Simulation summary

formula; symmetry; method; calculated least direct gap [eV]
BaF4Li; P-1; HSE; 3.32
tripotassium hexafluorocuprate (K3CuF6); P-1; HSE; 4.38